compound & case & theory & remark & specific resistance of one spin channel alone (spin up) [fΩ m²] & specific resistance of one spin channel alone (spin down) [fΩ m²] \\
\hline
Mn at the Σ5 (310)[001] symmetric tilt grain boundary in fcc Cu & substituting for Cu, 1.24 solute atoms per nm² & LDA + Landauer transport & the same calculation in r2SCAN missed its lab check on pure metals' clean boundaries; the functionals differ widely on the added resistance; what a magnetic solute adds depends strongly on the functional; may not be converged & 0.302 & 0.439 \\
NiAl(110)/O/NiAl(110) sandwich (CsCl-type NiAl, 27.6 O atoms per nm²) & sequence from the lowest layer up, close-packed atomic rows parallel to each other & PBEsol + Landauer transport & the same calculation in r2SCAN missed its lab check on sharp joins of pure metals; an idealized interface; tunneling, so only an order of magnitude; its magnetic state is unsure; a lower structure may exist & 242 & 242 \\